DFT results

We ran rev-vdW-DF2 on scission of surface-bound CC(O)CC(C)O into surface-bound CC(C)O and CCO on Mo(321) (remark: this method missed its lab check) and found that its forward activation barrier from the adsorbed reactant is 1.20 eV.